When MnHgTe$_{2}$ (P3m1) is calculated with LDA+SOC (remark: not the ground state), the magnetic moment is 1.22 μB/atom.
When In2HfBr5I (I4mm) is calculated with SCAN (remark: doubtful: it includes the strain energy of another functional's geometry), the formation energy is -1.29 eV/atom.
When InGa2N2Sb (P3m1) is calculated with r2SCAN (remark: doubtful: it includes the strain energy of another functional's geometry), the formation energy is 0.00 eV/atom.
We ran HSE06 on SnCd$_{2}$Se$_{3}$S (Cm) (under uniaxial strain of +2.4% in the [001] direction) and found that its calculated band gap is 2.17 eV.